DFT results

We ran ωB97M-V/SMD//B3LYP-D4 on aqueous OH⁻-mediated cleavage of Si-B in SiF$_3$-BH$_3$⁻, a cluster mimicking B-doped silicon (3 further explicit waters, etchant at 1 mol/L, associative path) (remark: this method missed its lab check; continuum solvation is poor at so high a charge) and found that its electronic energy of the reactant complex relative to the separated reactants is -19.2 kJ/mol, its electronic energy of the first transition state relative to the separated reactants (Si-O forms) is 3.5 kJ/mol, its electronic energy of the first intermediate relative to the separated reactants (adduct) is -52.9 kJ/mol, its electronic energy of the second transition state relative to the separated reactants (H transfer) is 44.1 kJ/mol, its electronic energy of the second intermediate relative to the separated reactants (adduct) is -55.7 kJ/mol and its electronic energy of the third transition state relative to the separated reactants (H transfer) is -47.3 kJ/mol.
We ran ωB97M-V/SMD//B3LYP-D4 on the aqueous cleavage of the Si-Ge bond of SiH(GeH3)2-GeH3 (a cluster model of SiGe) by acid hydrolysis with H3O⁺ (3 further explicit waters, etchant at 1 mol/L, direct path with no adduct) (remark: this method missed its lab check; probably too high, as the hydronium must stay beside the bond) and found that its electronic energy of the reactant complex relative to the separated reactants is -24.7 kJ/mol, its electronic energy of the transition state relative to the separated reactants (Si-O forms, Si-Ge breaks and 2 H transfers) is 113.4 kJ/mol and its electronic energy of the product complex relative to the separated reactants is -56.1 kJ/mol.
When acid hydrolysis of the Si–N bond in the silicon nitride cluster model Si(NH$_2$)$_2$(OH)-NHSiH$_3$ by H$_3$O⁺ in aqueous solution (1 further explicit water, etchant at 1 mol/L, associative path) is calculated with ωB97M-V/SMD//B3LYP-D4 (remark: this method missed its lab check; with so few waters the separated reactants lie too high, so the etchant seems too reactive), the electronic energy of the reactant complex relative to the separated reactants is -101.2 kJ/mol, the electronic energy of the first transition state relative to the separated reactants (Si-O forms) is -86.8 kJ/mol, the electronic energy of the first intermediate relative to the separated reactants (adduct) is -102.6 kJ/mol, the electronic energy of the second transition state relative to the separated reactants (2 H transfers) is -69.0 kJ/mol, the electronic energy of the second intermediate relative to the separated reactants (adduct) is -168.4 kJ/mol and the electronic energy of the third transition state relative to the separated reactants (2 H transfers) is -70.5 kJ/mol.
We ran ωB97M-V/SMD//B3LYP-D4 on H$_3$PO$_4$-mediated Sc–O bond scission in the Sc$_2$O$_3$ model cluster Sc(OH)F(H$_2$O)-OSc(OH)$_2$(H$_2$O) in water (3 further explicit waters, etchant at 1 mol/L, a path on which the metal first binds the new group) (remark: this method missed its lab check; includes the metal's uptake of water; the metal may hold too few waters; forms with a further bridge, which can be much lower, were left out) and found that its electronic energy of the reactant complex relative to the separated reactants is -214.2 kJ/mol, its electronic energy of the second transition state relative to the separated reactants (Sc-O forms) is -227.4 kJ/mol and its electronic energy of the second intermediate relative to the separated reactants (with the bond whole and a new group other than water on the metal) is -257.2 kJ/mol.